Computed values

We ran r²SCAN on tychite (Na6Mg2C4O16S) and found that its minimum C–O interatomic distance is 1.29 Å, its minimum S–O interatomic distance is 1.49 Å, its minimum Mg–O interatomic distance is 2.08 Å and its minimum Na–O interatomic distance is 2.37 Å.
We ran r2SCAN+rVV10 on C12H12ClCuN4O4S4 in P-1, triclinic and found that its minimum C–H interatomic distance is 1.09 Å, its minimum C–N interatomic distance is 1.16 Å, its NN C–C separation is 1.40 Å, its minimum O–Cl interatomic distance is 1.45 Å, its minimum C–S interatomic distance is 1.71 Å and its minimum Cu–N interatomic distance is 1.93 Å.
We ran r²SCAN on Al2Ru2YB in P4/mmm, tetragonal and found that its minimum Ru–B interatomic distance is 2.09 Å, its minimum Ru–Al interatomic distance is 2.52 Å and its minimum Y–B interatomic distance is 2.72 Å.
When Y5LiS8 in I-4, tetragonal is calculated with r²SCAN, the minimum Li–S interatomic distance is 2.72 Å and the minimum Y–S interatomic distance is 2.72 Å.
When WRu4Ga3 in R-3m is calculated with r²SCAN, the minimum W–Ru interatomic distance is 2.58 Å and the minimum Ru–Ga interatomic distance is 2.60 Å.
When Zr3NbO in Pm-3m is calculated with r²SCAN, the minimum Zr–O interatomic distance is 2.24 Å and the minimum Zr–Nb interatomic distance is 3.17 Å.
We ran r2SCAN+U+rVV10 on Cr2CaRb3Br9 in P-3m1, trigonal and found that its minimum Cr–Br interatomic distance is 2.62 Å, its minimum Ca–Br interatomic distance is 2.80 Å and its minimum Rb–Br interatomic distance is 3.76 Å.
We ran r²SCAN on Mg5YLa4 in P4/mmm, tetragonal and found that its minimum Y–Mg interatomic distance is 3.31 Å and its minimum La–Mg interatomic distance is 3.43 Å.
When SnZn3Sc2 in Fmmm, orthorhombic is calculated with r²SCAN, the NN Zn–Zn separation is 2.44 Å, the minimum Zn–Sn interatomic distance is 2.64 Å, the minimum Sc–Zn interatomic distance is 2.93 Å and the minimum Sc–Sn interatomic distance is 3.04 Å.
When CeMoO4Cl in Pc is calculated with r2SCAN+U, the minimum Mo–O interatomic distance is 1.74 Å, the minimum Ce–O interatomic distance is 2.46 Å and the minimum Ce–Cl interatomic distance is 2.98 Å.
We ran r2SCAN+rVV10 on Rb7H5S in Cmcm and found that its minimum Rb–H interatomic distance is 2.81 Å and its minimum Rb–S interatomic distance is 3.16 Å.
We ran r²SCAN on BaNO3Cl in Pnma, orthorhombic and found that its minimum N–O interatomic distance is 1.24 Å, its minimum Ba–O interatomic distance is 2.94 Å and its minimum Cl–O interatomic distance is 3.10 Å.